{"compound": "bare TiN(100) surface", "system": "Mo(CO)6 adsorbed on a full inhibitor layer of (dimethylamino)dimethyl(octyl)silane (bound by SiMe2(nOct)(NMe2) → SiC12H28N* + ½ H2; 1.1 per nm²), less one molecule per cell,, supercell area 1.78 nm², p_gas = 10 Pa", "method": "transition-state theory on optB88-vdW//r2SCAN+rVV10", "remark": "not checked against measurements; its electronic state is in doubt; with estimated vibrations", "log10 θ_eq of the intact molecule at 250 °C, neglecting reactions": -0.1}